{"compound": "Al3As2Sb (100) surface", "space_group": "Pmn21", "system": "12.4 Å thick film", "method": "PET-OMAD-S+D3(BJ) (machine-learned potential)", "specific surface energy [J/m^2]": 0.94}
{"compound": "Ti2Au2C", "space_group": "R-3m", "system": "(10-11) surface, 10.5 Å film", "method": "HSE06", "E_vac − EF [eV]": 3.74}
{"compound": "Ca2Y2Au3 (10-11) surface", "space_group": "R-3m", "system": "8.5 Å thick film", "method": "r2SCAN", "average nearest-neighbour interatomic distance [angstrom]": 2.941, "film thickness t from the outermost nuclear positions [angstrom]": 7.684, "shortest interatomic contact [angstrom]": 2.888}
{"compound": "Zr5Ti4Ir4", "space_group": "I4/m", "method": "MS1", "N(E) within ~0.4 eV of EF [states/eV per atom]": 0.905}